1. substitutional tin (Sn_Ga) with additional hydrogen near the a-Al2O3/a-InGa3Zn2O8 heterointerface, within non-crystalline InGa3Zn2O8, 6.3 Å from interface no. 1: r2SCAN meta-GGA (remark: one site in one model; one charge is only metastable; includes a wider rearrangement of the stack; its depth differs with its charge; the same calculation in HSE06 missed its lab check) transition level above valence band of amorphous InGa3Zn2O8 (+2/+1) 3.64 eV